DFT results

compound; case; theory; remark; lowest segregation energy relative to an interstitial site in bulk WSi2 (negative = favored) [eV]
interstitial N at the coincidence interface of tetragonal WSi2(110) with Si-terminated 3C-SiC(111); one solute atom per 0.71 nm², matched at 4:9 surface cells, rotated by 0.2°, SiC strained by -1.7% and -2.5%; GGA-PBEsol; "not checked against measurements; an idealized interface, with no sites tried inside the SiC"; -3.62
interstitial nitrogen at the (114)/[1-10] symmetric tilt boundary in WSi2 (C11b structure); A = 0.82 nm² per solute; GGA-PBEsol; not checked against measurements; -2.31